Computed values

Y$_2$CS in P6$_3$/mmc by PET-MAD-S 1.6 (machine-learned potential) (remark: without LO-TO splitting) → highest zone-center phonon frequency 544 cm⁻¹
intermetallic FeCu$_2$Sn$_4$ in I4/mmm by DFT-PBEsol → density of states within about 0.2 eV of the Fermi level 0.458 states/eV per atom
CsAcF4 in P4/mmm by DFT-PBEsol → elastic constant C33 79.29 GPa, elastic constant C44 18.23 GPa, Poisson's ratio (Hill average) 0.303, longitudinal speed of sound in a polycrystal 3.757 km/s, transverse speed of sound in a polycrystal 1.998 km/s, elastic Debye temperature 242.9 K
C$_3$Si$_4$Ge$_7$ in R3m by DFT (LDA) → calculated band gap 0.00 eV
LiS in P-1 by DFT-PBEsol (remark: without LO-TO splitting) → highest zone-center phonon frequency 433 cm⁻¹
intermetallic W$_2$Nb in Cmmm by DFT-PBEsol → volume 16.2 Å³ per atom
SrAl2S4 in I422 by DFT (LDA) → volume 21.9 Å³ per atom
Au3SiF7 in Cm by DFT (LDA) → mean electron effective mass 1.56 electron masses
Ru2Ni in P-3m1, +2.4% biaxial strain in the (0001) plane by MS2 → volume 13.0 Å³ per atom
gallium aluminum oxide (Ga$_2$Al$_3$O$_8$) in C2/m, (010) biaxial strain, ε$_∥$ = +2%, ε$_⊥$ = 0 by SevenNet-0 (machine-learned potential) (remark: without LO-TO splitting) → highest zone-center phonon frequency 678 cm⁻¹
AlBAs$_2$ in P-4m2, ε$_{biax}$ = -3% in the (100) plane by PET-OMAD-S (machine-learned potential) → volume 17.2 Å³ per atom
Mo3WO12 in Cm, at 2 GPa by DD-r²SCANH → calculated band gap 2.86 eV